{"compound": "Cd3Sn2ZnO6", "space_group": "C2", "method": "HSE06", "theoretical bandgap energy [eV]": 2.17}
{"compound": "SnGe4C", "space_group": "I-4m2", "system": "+1.5% equibiaxial strain in (001)", "method": "PBEsol", "theoretical bandgap energy [eV]": 0.00}
{"compound": "Rh3Cu6In2Sn", "space_group": "C2/m", "method": "HSE06", "theoretical bandgap energy [eV]": 0.00}
{"compound": "ordered Ga0.5Al0.5N", "space_group": "R3m", "system": "+3.6% equibiaxial strain in (0001)", "method": "DD-r²SCANH", "theoretical bandgap energy [eV]": 3.91}